First-principles data

wurtzite AlN (P6₃mc, hexagonal), Y dopant on an Al site adjacent to a Hf dopant on an Al site, charge 0, spin 1/2, about C1 symmetry, nucleus: Al with 4 N at 1.85 to 1.92 Å, 3.07 Å from the atom with the most spin by DFT-HSE06 (remark: the isotropic part lacks core polarization) -> ²⁷Al principal hyperfine constant Aii (smallest in magnitude) -1.57 MHz, ²⁷Al principal hyperfine constant Aii (middle in magnitude) -1.64 MHz, largest-magnitude principal component of A(²⁷Al) 15.0 MHz